{"compound": "HF-induced Ge-Ge bond breaking in Ge(GeH₃)(OH)₂-GeH₃ (a germanium cluster model) in water", "system": "no further explicit waters, etchant at 1 mol/L, an alternative to the lowest path found, dissociative path", "method": "ωB97M-V/SMD//B3LYP-D4", "remark": "this method missed its lab check; ωB97M-V's barriers for Ge and SiGe are far above those from measured etch rates", "overall free-energy barrier ΔG‡ (25 °C, largest climb from the reactants or any earlier minimum) [kJ mol⁻¹]": 191.8}